First-principles data

AlSb (F-43m) with C on 6.25% of the Sb sites (1.1×10²¹ cm⁻³), periodic array of neutral dopants, at the undoped r2SCAN+rVV10 lattice
functional: DFT-r2SCAN
remark: the same calculation in HSE06 missed its lab check
relative change in the optical effective mass due to spin-orbit coupling for the undoped host at the same hole density in the rigid-band approximation: 28 %

InAlP2 (P-4m2) with Te on 6.25% of the P sites (1.4×10²¹ cm⁻³), ordered alloy, periodic array of neutral dopants, at the undoped r2SCAN lattice
functional: DFT-r2SCAN
remark: the same calculation in HSE06 missed its lab check
[m_opt(SOC) − m_opt(no SOC)]/m_opt(no SOC) for the rigid-band pristine host with the same number of electrons: 1 %